formula, case, method, remark, F 1s XPS chemical shift referenced to the F atom bonded to S in the free SF6 molecule [eV], initial-state component of the F 1s binding energy shift with respect to F bound to S in gaseous SF6 [eV], final-state term of ΔBE(F 1s) vs. gas-phase SF6 (reference F bonded to S) [eV]
clean β-Si3N4(0001) surface, "F atom (bonded to Si of the surface; F-surface Si 1.58 Å) of reacted SF6 (split into F2S (on N) and 4 × F (on Si)), areal coverage of 0.67 per square nanometer", r²SCAN ΔSCF on r²SCAN+rVV10 geometries, "not checked against measurements; the surface is metastable, as it has a lower form; other products may be lower", -3.62, -2.20, -1.42